Simulation summary

[001]-axis Σ17 (410) STGB in Ge (A4, diamond structure) by r²SCAN => nearest-neighbour Ge–Ge distance 2.39 Å